First-principles data

Calculations on *PH₃ → *PH₂ + *H over Rh(211) with RPBE//rev-vdW-DF2 (remark: the saddle is mainly another motion than the bond's breaking) yield an activation barrier from the adsorbed reactant of 0.33 eV and an energy of the transition state relative to the gas-phase reactant of -0.83 eV. With ωB97M-V//r2SCAN+rVV10, we obtain for the reaction Zr(OCH3)3* + F* + Si(CH3)3(OCH3)(g) → Zr(OCH3)4* + SiF(CH3)3(g) at a top Zr atom (originally bonded to 6 F) on ZrF₄(100) in the β phase (lateral cell area of 1.54 nm²) (remark: not checked against measurements; a state may be metastable) a reaction energy of the ligand's uptake of 0.01 eV. Calculations on a-In₂O₃ with interstitial O (O_a–O_b peroxo species when q = 0, r(O_a–In) = 2.13, 2.32 Å, r(O_b–In) = 2.18, 2.20, 2.47 Å) with HSE06 (remark: a learned potential made the glass; not checked against measurements, and a related check on crystals missed; a single hole may be bound too weakly; one site in one model) yield a transition level below conduction band (0/-1) of 1.09 eV, a transition level below conduction band (-1/-2) of 0.84 eV, a transition level above valence band (0/-1) of 0.83 eV and a transition level above valence band (-1/-2) of 1.09 eV. Calculations on the I2 stacking fault on (0001) in GaAs (P6₃mc) (periodic images 53 Å apart) with r2SCAN (remark: not checked against measurements; a shift away from the gap comes only from the repetition) yield a calculated band gap narrowing of 0.003 eV, a valence band edge relative to the perfect crystal's of -0.008 eV and a conduction band edge relative to the perfect crystal's of -0.011 eV. Calculations on a t-Hf₀.₅Zr₀.₅O₂ (001) slab in vacuum (P42/nmc, 12 cation layers) (Miller indices referred to a 3.6 × 3.6 × 5.2 Å cell, alternating Hf and Zr planes, clean surface) with r2SCAN+rVV10 (remark: not checked against measurements) yield a mean bond length in cation layer 1 (counted from the surface, mean of both faces) of 2.050 Å, a mean bond length in cation layer 2 (counted from the surface, mean of both faces) of 2.113 Å, a mean bond length in cation layer 3 (counted from the surface, mean of both faces) of 2.137 Å, a mean bond length in cation layer 4 (counted from the surface, mean of both faces) of 2.145 Å, a mean bond length in cation layer 5 (counted from the surface, mean of both faces) of 2.148 Å and a mean bond length in cation layer 6 (counted from the surface, mean of both faces) of 2.149 Å. Calculations on the band of the twist of CH2 bonded to C and N (the higher in wavenumber of 2 such; 2 modes per cell) at the reacting site after the step O-H* + Hf(NEtMe)4 → O-Hf(NEtMe)3* + HNEtMe on OH/H-terminated Si(100)-(2×1) (one of each per dimer, all OH on the same side of the dimer row) (lateral cell size 1.2 nm²) with r2SCAN+rVV10 (remark: the product may have lower forms) yield a harmonic wavenumber (intensity-weighted mean) of 1341 cm-1. Calculations on a Pca2_1 ZrO₂ (101) slab in vacuum (8 cation layers) (polar axis along c, 1 NH₃ adsorbed on each surface per 37 Å² cell) with r2SCAN+rVV10 (remark: not checked against measurements; it may have no barrier to the lower form; only metastable) yield an effective coordination number in cation layer 1 (counted from the polarization's positive face) of 5.8, an effective coordination number in cation layer 2 (counted from the polarization's positive face) of 5.7, an effective coordination number in cation layer 3 (counted from the polarization's positive face) of 6.5, an effective coordination number in cation layer 4 (counted from the polarization's positive face) of 6.1, an effective coordination number in cation layer 5 (counted from the polarization's positive face) of 6.3 and an effective coordination number in cation layer 6 (counted from the polarization's positive face) of 6.4. With r2SCAN+rVV10, we obtain for cubic zinc-blende Al₀.₈₃Sc₀.₁₇N with 12.5% of the cations substituted by Gd (stress-free, Al₃₄Sc₈Gd₆N₄₈ SQS supercell, one configuration) an effective coordination number of N of 3.7 and a mean bond length of N of 1.950 Å.